r2SCAN run on Ti5Si3 in P63/mcm, dissolved Be, rich limits set by the pure elements or spontaneous vacancies, ignoring other compounds (remark: not checked against measurements) finished: equilibrium activation energy for diffusion by the interstitial mechanism, relative to its most stable site (Ti-rich limit) = 2.45 eV, equilibrium activation energy for diffusion by the interstitial mechanism, relative to its most stable site (Si-rich limit) = 1.69 eV
HSE06 run on B4 ZnO, N–Ag complex (NO–AgZn), charge +1, spin 1/2, about Cs symmetry, nucleus: N with 1 O at 1.27 Å, 1 Zn at 1.99 Å and 1 Ag at 2.12 Å, part of the defect and with the most spin (remark: this charge is never the stable one; the ground state is unsure) finished: isotropic part of the nitrogen-14 hyperfine tensor = 25.9 MHz, ¹⁴N anisotropic hyperfine constant b (A∥ = a + 2b) = 30.8 MHz, ¹⁴N nuclear quadrupole coupling constant = 2.29 MHz, electric field gradient asymmetry parameter = 0.38, net unpaired spin inside the atomic Voronoi polyhedron = 0.962 electrons, net s-electron spin within the atom's projector augmented-wave sphere = 0.022 electrons